At the HSE06 on r2SCAN+rVV10 geometries level, vacancy-compensated N-doped HfO2 (monoclinic, P21/c) with 6.25% N on anion sites and 3.12% vacancies on O sites (variable-cell relaxation to zero stress, Hf32O58N4 supercell) (remark: not checked against measurements) shows an energy difference from the polar Pca2_1 phase, E − E(Pca2_1) of -80.7 meV per formula unit.

At the DFT (r2SCAN) level, tetragonal (P42/nmc) Hf0.5Zr0.5O2 with Al on 6.25% of the cation sites and compensating vacancies on 1.56% of the O sites (clamped to the polar phase's (111) plane at +3% biaxial strain, in its own lowest orientation, one quasi-random Hf15Zr15Al2O63 cell) (remark: not checked against measurements; the tetragonal cell is distorted, and is tetragonal only on average) shows a one third of the trace of the optical dielectric tensor of 4.71.

At the RPBE//rev-vdW-DF2 level, decomposition of adsorbed SiHOH to adsorbed OH and adsorbed SiH on the Mo(321) surface (remark: not checked against measurements) shows a Δ_rE for separately adsorbed species of -0.66 eV.

According to transition-state theory on rev-vdW-DF2//r2SCAN+rVV10, the reaction [C6H17N2Si]* + RuCpEt(CO)2 → [C6H17N2Si]Ru(C5H5)Et(CO)* + CO (RuCpEt(CO)2 = dicarbonyl(cyclopentadienyl)(ethyl)ruthenium) at a full inhibitor layer of bis(dimethylamino)dimethylsilane (bound by SiMe2(NMe2)2 → SiC6H17N2* + ½ H2; 1.9 per nm²) on bare Ru(0001) surface (at a gas pressure of 10 Pa, in a 1.57 nm² simulation cell) (remark: not checked against measurements; an unconfirmed saddle; with estimated vibrations) has a log10 k_fwd (k_fwd in s⁻¹, adsorbed reactant) at 250 °C of -10.6.

According to LDA on PBEsol geometries, non-crystalline Ru80C20 (prepared by the melt-quenching technique) (remark: not fully relaxed; a learned potential made the glass) has a Fermi-level density of states of 0.88 states/(eV atom).

At the hybrid DFT (HSE06) level, silicon-site platinum in 4H-SiC (energetically preferred configuration in each charge state) (remark: the spin is unsure; not checked against measurements) shows a lowest principal value of the force dipole tensor at defect charge q = 0 (positive when it dilates the crystal) of 4.3 eV, a second-largest principal component of the elastic dipole tensor for charge state 0 (positive if the defect expands the lattice) of 12.3 eV and a P_1 in the 0 charge state (elastic dipole principal values ordered P_1 ≥ P_2 ≥ P_3, positive for dilatation of the crystal) of 12.6 eV.

According to PBE0-D3(BJ), the gas-phase reaction PtBr2 → PtBr + Br (remark: not checked against measurements; spin-orbit coupling is treated only roughly) has an enthalpy of bond dissociation at 298 K of 298.8 kJ mol⁻¹ and a reaction entropy at a temperature of 298 K and a pressure of 1 bar of 138 J/(mol K).

At the ωB97X-D3(BJ) level, gaseous SeO2(OH)⁺ (singlet, cation of: hydroxodioxoselenium) shows a Hirshfeld charge of the selenium atom of 1.01 e, a lowest partial atomic charge (Hirshfeld) on a lone oxygen attached to the central selenium of -0.11 e, a max. Hirshfeld charge per terminal O on central Se of -0.09 e and an OH group charge (Hirshfeld) of 0.20 e.

According to PBEsol (partly with r2SCAN force constants) + T-matrix and Boltzmann transport, hydrogen at an interstitial site in InN (charge state +1, free-carrier scattering neglected, defect concentration 1 × 10²⁰ cm⁻³, T = 300 K, RTA) (remark: the same calculation in r2SCAN missed its lab check on dopants that give free carriers; the defect's scattering is probably a little low; from a small supercell, whose images affect the defect strongly; the host's gap nearly or wholly closes in this functional; rough, as an atom is too loosely held to be harmonic) has a phonon frequency at 50% thermal conductivity accumulation of 1.7 THz and a phonon mean free path at 50% cumulative thermal conductivity of 240 nm.

According to DD-PBE0, an O vacancy in amorphous In-Ga oxide (In:Ga = 1:2) (180-atom sample no. 3, Fermi level at the conduction band minimum, against ½O2) (remark: a learned potential made the glass; not checked against measurements; the highest saddle's energy is only estimated) has a sum of the lowest formation energy and the long-range migration barrier, charge +2 of 4.58 eV.

According to DFT (PBEsol), Mn substituting for Si at the coincidence interface of C54 TiSi2(001) with Si-terminated 3C-SiC(111) (one solute atom per 0.59 nm², matched at 3:7 surface cells, rotated by 10.7°, SiC strained by 1.6% and 1%, with a the shortest axis and c the longest) (remark: the same calculation in r2SCAN missed its lab check; an idealized interface, with no sites tried inside the SiC) has an effect of solute on work of separation, per solute atom, Rice-Wang (positive = cohesion-enhancing, negative = embrittling), TiSi2-side fracture surface carrying the solute of 0.68 eV.

At the DFT (r2SCAN) level, diffusion of the Al vacancy along the coincidence interface of RuAl(110) with Ta-terminated WC-type TaN(0001) (6:10 heterointerface supercell, azimuthal angle 24.7°, misfit strain of 1.6% and -0.5% accommodated in TaN) (remark: this method missed its lab check; an idealized interface; not relaxed in its magnetic state) shows a lowest-direction migration energy relative to bulk of 0.41 eV and a migration barrier in the easiest direction minus the bulk's, plus the segregation energy of -0.62 eV.